With PBEsol, we obtain for a single Ru atom adsorbed on Pd(111) (remark: the same calculation in r2SCAN+rVV10 missed its lab check on metal adatoms) an adsorption energy from the free atom (negative if bound) of -4.787 eV.
With r2SCAN+rVV10, we obtain for a single W adatom on Ru(0001) under 1.5% of biaxial tension (remark: this method missed its lab check on metal adatoms) an adsorption energy from the free atom (negative if bound) of -6.982 eV.
Calculations on the Ru monomer on W(110) with a quarter of the first-layer atoms replaced by Ag with r2SCAN+rVV10 (remark: this method missed its lab check on metal adatoms; the added element's arrangement is assumed) yield an adsorption energy from the free atom (negative if bound) of -6.746 eV.
Calculations on a single O atom adsorbed on Ta(110) with RPBE (remark: not checked against measurements) yield an adsorption energy from the free atom (negative if bound) of -7.621 eV.
Calculations on a single Pt adatom on clean TiN(100) with rev-vdW-DF2 (remark: the same calculation in r2SCAN+rVV10 missed its lab check on metal adatoms) yield an adsorption energy from the free atom (negative if bound) of -4.178 eV.
With RPBE, we obtain for a single Mo adatom on Mo(110) under 3% of biaxial tension (remark: the same calculation in r2SCAN+rVV10 missed its lab check on metal adatoms) an adsorption energy from the free atom (negative if bound) of -4.778 eV.
Calculations on an isolated Cu adatom on Cu(100) with in-surface Al at a concentration of 1/4 ML with PBEsol (remark: the same calculation in r2SCAN+rVV10 missed its lab check on metal adatoms; the added element's arrangement is assumed) yield an adsorption energy from the free atom (negative if bound) of -3.417 eV.
With rev-vdW-DF2, we obtain for one Cu adatom on Cl/Si(100)-(2×1) with Cl–Si–Si–Cl dimers (remark: the same calculation in r2SCAN+rVV10 missed its lab check on metal adatoms; the adatom is metastable, as it's lower once it enters or rearranges the surface) an adsorption energy from the free atom (negative if bound) of -1.755 eV.
Calculations on an isolated C adatom on single-layer WSe<sub>2</sub> with PBEsol (remark: not checked against measurements; the adatom is metastable, as it's lower once it enters or rearranges the surface) yield an adsorption energy from the free atom (negative if bound) of -4.689 eV.
Calculations on a single Mo adatom on monolayer 1T-HfS2 with PBEsol (remark: the same calculation in r2SCAN+rVV10 missed its lab check on metal adatoms) yield an adsorption energy from the free atom (negative if bound) of -4.633 eV.
Calculations on a single S adatom on Ni(111) with r2SCAN+rVV10 (remark: not checked against measurements) yield an adsorption energy from the free atom (negative if bound) of -5.492 eV.
With RPBE, we obtain for a single Cl atom adsorbed on Ag(111) (remark: not checked against measurements) an adsorption energy from the free atom (negative if bound) of -2.694 eV.